First-principles data

Task: estimate the r²SCAN on r²SCAN+rVV10 geometries result for a surface O atom (bonded to 5 La; 3.3 Å below the adsorbate-free surface's top heavy atom) beside reacted Cl2 (split into 2 × Cl (on La)) on hydroxyl-terminated hexagonal La2O3(0001) with a surface OH density of 10.0 nm⁻² (coverage 0.83 × 10¹⁴ cm⁻²) (remark: one of several forms of this termination; the surface is metastable, as it has a lower form; other products may be lower; a little less sure, as it converged slowly).
Answer: Bader charge on O in the core-hole state, including the charge of the hole -0.84 e

Task: estimate the r²SCAN result for K on Ga's site in beta-Ga2O3 in C2/m (charge -2, on the Ga site with 6 O at 1.94 to 2.07 Å).
Answer: Bader charge on a single O atom at 2.3 Å from the defect centre -1.31 e, mean QTAIM charge q(O) of 3 atoms 2.4 Å from the centre of the defect -1.30 e, mean QTAIM charge q(O) of 2 atoms 2.5 Å from the centre of the defect -1.30 e, Bader charge on a single O atom at 3.0 Å from the defect centre -1.30 e, q_Bader(Ga) at 3.1 Å from the defect centre (mean of 2 atoms, lower-valued of 2 distinct sets there) 1.88 e and mean net Bader charge of 2 gallium atoms located 3.1 Å from the center of the defect (algebraically higher of 2 site types there) 1.99 e

Task: estimate the r²SCAN result for N on O's site next to P on Si's site in ZrSiO4 in I41/amd (charge -2).
Answer: Bader charge on a single O atom at 4.6 Å from the defect centre -1.44 e

Q: What does r²SCAN on r²SCAN+rVV10 geometries give for a surface O atom (bonded to 2 Hf, and to Zr of the adsorbate; 0.1 Å below the adsorbate-free surface's top heavy atom) beside reacted Zr(NMe2)4 (turned into C8H26N4Zr (with H2 from the slab, on O)) on hydroxylated monoclinic HfO2(001), with 7.6 bridging OH per nm² (coverage 0.95 per nm²) (remark: other products may be lower)?
A: The ground-state QTAIM charge of O is -1.29 e and the Bader charge on O in the core-hole state, including the charge of the hole is -0.79 e.

Task: estimate the r²SCAN on r²SCAN+rVV10 geometries result for an O atom (bonded to N, and to Zr of the surface) of intact adsorbed N2O on hydroxylated monoclinic ZrO2(-111), with 4.5 bridging OH per nm² (coverage 0.75 per nm²).
Answer: ground-state QTAIM charge of O -0.42 e

Task: estimate the r²SCAN result for the (Ta(Hf) + V(O)) complex in ordered Hf0.5Zr0.5O2 in Pc (polar orthorhombic phase, alternating Hf/Zr (001) layers, charge state -3, O site coordinated by 2 Zr (2.04–2.16 Å) and 1 Hf (2.13 Å)).
Answer: Bader charge on a single O atom at 5.3 Å from the defect centre -1.35 e

Q: What does r²SCAN on r²SCAN+rVV10 geometries give for a surface O atom (bonded to 2 In, and to Hf of the adsorbate; 0.4 Å below the adsorbate-free surface's top heavy atom) beside reacted Hf(NMe2)4 (turned into C8H25HfN4 (with H from the slab, on In and O)) on hydroxylated bixbyite In2O3(111), with 3.4 bridging OH per nm² (coverage 0.56 per nm²) (remark: other products may be lower)?
A: The ground-state QTAIM charge of O is -1.30 e and the Bader charge on O in the core-hole state, including the charge of the hole is -0.82 e.

Task: estimate the r²SCAN result for La on Hf's site next to a vacancy of O in HfSiO4 in I41/amd (charge -1) (remark: the vacancy's electrons may be shared out unevenly).
Answer: mean QTAIM charge q(O) of 4 atoms 3.3 Å from the centre of the defect -1.49 e and mean QTAIM charge q(O) of 3 atoms 3.4 Å from the centre of the defect -1.48 e